Computed values

Compound; Case; Theory; Remark; Result
aqueous-phase attack of the HF2⁻ ion that cleaves the Si–N bond of SiF3-NHSiH3 (a cluster representing silicon nitride); 1 M etchant, 6 more waters treated explicitly, associative channel; LC-ωPBE-D3(BJ)/SMD//B3LYP-D4; this method missed its lab check; "Gibbs energy of the fourth transition state relative to the separated reactants (Si-F forms, 25 °C) 11.4 kJ/mol; Gibbs energy of the fourth intermediate relative to the separated reactants (adduct, 25 °C) -52.0 kJ/mol; Gibbs energy of the fifth transition state relative to the separated reactants (Si-N breaks and H transfer, 25 °C) -22.9 kJ/mol; Gibbs energy of the product complex relative to the separated reactants (25 °C) -51.2 kJ/mol"
reaction of the Ta2O5 model cluster TaO(OH)2-OTaO(OH)2 with two molecules of HF in water that breaks the Ta–O bond; 3 more waters included explicitly, 1 mol dm⁻³ etchant with its components already associated, metal first takes up the new ligand; r²SCAN-D4/SMD//B3LYP-D4; "this method missed its lab check; no saddle was found, so a constrained structure stands in for it; includes the metal's uptake of water; the metal may hold too few waters; forms with a further bridge, which can be much lower, were left out"; Gibbs energy of the fourth transition state relative to the separated reactants (Ta-O breaks, 25 °C) -100.6 kJ/mol
water attack on the SiN_x model cluster SiF3-N(SiH3)2 in the aqueous phase with rupture of the Si–N bond; associative reaction in pure water with 6 more waters included explicitly; ωB97M-V/SMD//B3LYP-D4; this method missed its lab check; "Gibbs energy of the fourth transition state relative to the separated reactants (Si-N breaks, 25 °C) 10.9 kJ/mol; Gibbs energy of the product complex relative to the separated reactants (25 °C) -22.2 kJ/mol"
aqueous cleavage of the Si-H bond of SiH(NH2)2-H (a cluster model of hydrogen-rich nitride or polysilazane) by water; associative reaction in pure water with 3 more waters included explicitly; r²SCAN-D4/SMD//B3LYP-D4; this method missed its lab check; "Gibbs energy of the fourth transition state relative to the separated reactants (Si-O forms and 2 H transfers, 25 °C) 24.6 kJ/mol; Gibbs energy of the fourth intermediate relative to the separated reactants (adduct, 25 °C) -38.7 kJ/mol; Gibbs energy of the fifth transition state relative to the separated reactants (Si-H breaks, 25 °C) 17.9 kJ/mol; Gibbs energy of the fifth intermediate relative to the separated reactants (with the bond broken and a new group on the center, 25 °C) -18.7 kJ/mol; Gibbs energy of the sixth transition state relative to the separated reactants (H transfer, 25 °C) -20.0 kJ/mol; Gibbs energy of the product complex relative to the separated reactants (25 °C) -113.3 kJ/mol"
H3PO4-assisted hydrolysis of the Si–N bond in the silicon nitride cluster model SiF3-NHSi(OH)3 in aqueous solution; 1 M etchant, 3 more waters treated explicitly, associative channel; ωB97M-V/C-PCM//B3LYP-D4; "this method missed its lab check; in ωB97M-V/SMD it lies below a neighboring minimum, so is no barrier from that side"; "Gibbs energy of the fourth transition state relative to the separated reactants (H transfer, 25 °C) -24.2 kJ/mol; Gibbs energy of the fifth transition state relative to the separated reactants (2 H transfers, 25 °C) 31.6 kJ/mol"
H3O⁺-mediated hydrolytic rupture of the Ge–N bond of the oxidized germanium nitride surface model GeF3-NH2 in aqueous acid; 1 M etchant, 3 more waters treated explicitly, associative channel; LC-ωPBE-D3(BJ)/SMD//B3LYP-D4; this method missed its lab check; "Gibbs energy of the fourth transition state relative to the separated reactants (Ge-N breaks and 2 H transfers, 25 °C) 40.4 kJ/mol; Gibbs energy of the product complex relative to the separated reactants (25 °C) -60.7 kJ/mol"